First-principles data

formula & symmetry & system & functional & κL along c at 300 K (r2SCAN-BTE) [W/m-K] \\
\hline
orthorhombic ordered Mg0.75Zn0.25S & No. 31 & temperature: 300 & r2SCAN+rVV10 & 14.41 \\